First-principles data

Task: estimate the r²SCAN+rVV10 result for wurtzite-type GaN with lithium substituted on 12.5% and titanium on 25% of the cation sites (stress-free, Ga30Ti12Li6N48 SQS supercell, one configuration).
Answer: average Born effective charge of Ga perpendicular to the c axis 2.77 e, Z*_33(Ga), mean, with axis 3 along c 2.94 e, average Born effective charge of Li perpendicular to the c axis 0.96 e, Z*_33(Li), mean, with axis 3 along c 1.09 e, average Born effective charge of Ti perpendicular to the c axis 3.61 e and Z*_33(Ti), mean, with axis 3 along c 3.95 e